DFT results

HfTiCu (P63/mmc), (10-10) facet by r2SCAN meta-GGA → surface energy 1.9 J/m^2
HfSiS (P4/nmm) by r2SCAN meta-GGA → G-modulus 99 GPa, Young's modulus E 240 GPa
Lu3Pd (Pnma), (110) surface by r2SCAN+rVV10 → work function Φ 3.6 eV
Sr3MoO6 (R-3), (21-34) facet by r2SCAN meta-GGA → surface energy 0.8 J/m^2
Ba2Cu2ThSe5 (C2/m) by r2SCAN meta-GGA → incompressibility 46 GPa
fct CoPt, elements: metals by r2SCAN meta-GGA → lowest antisite pair formation energy 0.51 eV
BaTa5Ru4 (P4/nmm) by r2SCAN meta-GGA → atomic volume 22 Å³/atom
RbNaLiTlF6 (P21) by r2SCAN meta-GGA → ρ 4.68 g/cm³, energy above the convex hull of competing phases 66 meV per atom, cohesion energy 3.69 eV atom⁻¹